Sc4As2PSe (space group P4/mmm) by MS2 => calculated band gap 0.00 eV
GaSeS (space group No. 1), V_S[0] center (3-fold site), 36-atom cell, chemical potentials of the pure elements by PET-MAD-S 1.6+D3(BJ) (machine-learned potential) => defect formation energy 2.87 eV
Nb9Mo7 (space group Pm-3m), V substituting for Nb (next to 7 Mo and 1 Nb), 1 in 18 by DFT (r2SCAN) => density of states within about 0.4 eV of the Fermi level 0.764 states/eV per atom
BaLaO (space group P4/nmm), neutral La-on-Ba antisite, 24-atom cell by DFT-PBEsol (remark: doubtful: it relaxed to a cell whose proportions differ from the given one's by over 8%) => density of states within about 0.4 eV of the Fermi level 1.295 states/eV per atom
(10-10)-oriented Al2GaScO6 surface (space group No. 164), t_film = 5.4 Å by DFT-PBEsol => ionization energy 6.44 eV
(100)-oriented AlIn2N3 surface (space group No. 119), t_film = 5.1 Å by hybrid DFT (HSE06) => ionization energy 5.56 eV
Au2Ti (space group No. 139) by vdW-DF2 => density of states within about 0.4 eV of the Fermi level 0.696 states/eV per atom, spin polarisation near the Fermi level 26.44 %, largest spin moment on one atom 0.323 μB
Ga2TiMg (space group No. 123), V_Ti[0] center, supercell of 32 atoms by DFT-PBEsol => density of states within about 0.4 eV of the Fermi level 0.424 states/eV per atom
ScSe2, Ti_Sc center in a sheet, 1-in-12 replacement by SevenNet-l3i5 (machine-learned potential) => substitution energy 0.91 eV
(100)-oriented Al2BaGe2 surface (space group No. 139), t_film = 8.5 Å by DFT (LDA) (remark: doubtful: it includes the strain energy of another functional's geometry) => surface energy 0.88 J/m2
(110)-oriented In3As2Sb surface (space group No. 36), t_film = 8.6 Å by HISS => ionization energy 5.53 eV
Ag8Pt (space group No. 139) by DFT (r2SCAN) => lattice constant a 8.648 Å, lattice constant c 4.084 Å